crystal & case & functional & remark & result \\
\hline
P42/nmc tetragonal HfO2 containing 6.25% lanthanum and 6.25% niobium on the metal sites & stress-free, Hf28La2Nb2O64 SQS supercell, one configuration & r²SCAN+rVV10 & the tetragonal cell is distorted, and is tetragonal only on average & ECN of La 7.7; average bond length of La 2.411 Å; ECN of Hf 6.6; average bond length of Hf 2.137 Å; ECN of Nb 4.5; average bond length of Nb 1.920 Å \\
antipolar orthorhombic (Pbca) HfO2 with La on 12.5% of the cation sites, Ge on 6.25% of the cation sites and compensating vacancies on 3.12% of the O sites & stress-free, one quasi-random Hf26La4Ge2O62 cell & r²SCAN+rVV10 & - & ECN of La 7.1; average bond length of La 2.431 Å; ECN of Hf 6.5; average bond length of Hf 2.124 Å; ECN of Ge 4.4; average bond length of Ge 1.846 Å \\
tetragonal (P42/nmc) HfO2 with La on 18.8% of the cation sites and compensating vacancies on 4.69% of the O sites & stress-free, one quasi-random Hf26La6O61 cell & r²SCAN+rVV10 & the tetragonal cell is distorted, and is tetragonal only on average & ECN of La 7.5; average bond length of La 2.446 Å; ECN of Hf 6.5; average bond length of Hf 2.132 Å; ECN of O 3.3; average bond length of O 2.159 Å \\
tetragonal (P42/nmc) Hf0.5Zr0.5O2:La,F with La at a cation-site fraction of 3.12% and F at an anion-site fraction of 1.56% & stress-free, Zr16Hf15LaO63F SQS supercell, one configuration & r²SCAN+rVV10 & - & ECN of La 7.8; average bond length of La 2.404 Å; ECN of Hf 6.6; average bond length of Hf 2.137 Å; ECN of Zr 6.6; average bond length of Zr 2.150 Å \\
ZrO2 in the antipolar Pbca structure, dual-substituted on the cation sublattice with 3.12% La and 3.12% Nb & stress-free, Zr30LaNbO64 SQS supercell, one configuration & r²SCAN+rVV10 & - & ECN of La 6.9; average bond length of La 2.375 Å; ECN of Zr 6.8; average bond length of Zr 2.150 Å; ECN of Nb 6.6; average bond length of Nb 2.049 Å \\
polar orthorhombic (Pca21) ZrO2 with La on 6.25% of the cation sites, compensating vacancies on 1.56% of the O sites and uncompensated vacancies on 1.56% of the O sites & stress-free, one quasi-random Zr30La2O62 cell & r²SCAN+rVV10 & - & ECN of La 6.2; average bond length of La 2.418 Å; ECN of Zr 6.6; average bond length of Zr 2.145 Å; ECN of O 3.3; average bond length of O 2.149 Å \\
La-doped, O-deficient tetragonal Hf0.5Zr0.5O2 (P42/nmc) with La on 6.25% of cation sites and compensating vacancies on 1.56% of O sites & epitaxial constraint: polar phase (111), biaxial strain +2%, orientation of lowest energy for this phase, 1 SQS, Hf15Zr15La2O63 & r²SCAN+rVV10 & the tetragonal cell is distorted, and is tetragonal only on average & ECN of La 7.1; average bond length of La 2.419 Å; ECN of Hf 6.4; average bond length of Hf 2.129 Å; ECN of Zr 6.3; average bond length of Zr 2.141 Å \\
monoclinic (P21/c) ZrO2 with La on 3.12% of the cation sites and F on 1.56% of the anion sites & stress-free, one quasi-random Zr31LaO63F cell & r²SCAN+rVV10 & - & ECN of La 6.7; average bond length of La 2.348 Å; ECN of Zr 6.7; average bond length of Zr 2.144 Å; ECN of O 3.4; average bond length of O 2.147 Å \\
perovskite SrTiO3 with 6 La for Sr and 6 Al for Ti in 8 formula units & one quasi-random cell, stress-free, space group Ama2 & r²SCAN+rVV10 & not checked against measurements & ECoN(La) 11.1; largest lanthanum shift from the ideal position 0.11 Å; average Al bond length 1.908 Å; d_min of Al bonds 1.894 Å; ECoN(Al) 6; largest aluminum shift from the ideal position 0.02 Å \\
centrosymmetric orthorhombic (Pbcn) HfO2 with La dopants on 3.12% and Ta dopants on 3.12% of the metal sites & stress-free, Hf30LaTaO64 SQS supercell, one configuration & r²SCAN+rVV10 & - & ECN of La 6.0; average bond length of La 2.353 Å; ECN of Hf 5.8; average bond length of Hf 2.081 Å; ECN of Ta 5.7; average bond length of Ta 1.990 Å \\
monoclinic ZrO2 of space group P21/c doped with La (6.25% of cation sites) and Ce (3.12% of cation sites), compensated by vacancies on 1.56% of O sites & stress-free, Zr29La2CeO63 SQS supercell, one configuration & r²SCAN+rVV10 & - & ECN of La 6.7; average bond length of La 2.387 Å; ECN of Zr 6.6; average bond length of Zr 2.144 Å; ECN of Ce 6.3; average bond length of Ce 2.269 Å \\
monoclinic HfO2, space group P21/c, doped with lanthanum (6.25% of cation sites) and containing 1.56% compensating oxygen vacancies & stress-free, Hf30La2O63 SQS supercell, one configuration & r²SCAN+rVV10 & - & ECN of La 6.1; average bond length of La 2.356 Å; ECN of Hf 6.6; average bond length of Hf 2.127 Å; ECN of O 3.4; average bond length of O 2.133 Å \\
t-Hf0.5Zr0.5O2 (space group P42/nmc) co-doped with 3.12% La and 3.12% Sc on cation sites plus 1.56% compensating V_O per O site & stress-free, Hf15Zr15LaScO63 SQS supercell, one configuration & r²SCAN+rVV10 & the tetragonal cell is distorted, and is tetragonal only on average & ECN of La 7.5; average bond length of La 2.450 Å; ECN of Hf 6.6; average bond length of Hf 2.132 Å; ECN of Zr 6.7; average bond length of Zr 2.151 Å \\
perovskite CaTiO3 with 1 Mg for Ti and 2 La for Ca in 8 formula units & lowest arrangement found, stress-free, space group P1 & r²SCAN+rVV10 & not checked against measurements & ECoN(La) 8.3; largest lanthanum shift from the ideal position 0.17 Å; average Ti bond length 1.949 Å; d_min of Ti bonds 1.845 Å; ECoN(Ti) 5.8; largest titanium shift from the ideal position 0.12 Å \\
tetragonal (P42/nmc) HfO2 with La on 6.25% of the cation sites and F on 3.12% of the anion sites & stress-free, one quasi-random Hf30La2O62F2 cell & r²SCAN+rVV10 & - & ECN of La 7.8; average bond length of La 2.420 Å; ECN of Hf 6.6; average bond length of Hf 2.136 Å; ECN of O 3.3; average bond length of O 2.145 Å \\
P42/nmc tetragonal HfO2 containing 12.5% lanthanum and 6.25% tungsten on the metal sites & stress-free, Hf26La4W2O64 SQS supercell, one configuration & r²SCAN+rVV10 & the tetragonal cell is distorted, and is tetragonal only on average & ECN of La 7.6; average bond length of La 2.423 Å; ECN of Hf 6.4; average bond length of Hf 2.128 Å; ECN of W 5.0; average bond length of W 1.872 Å \\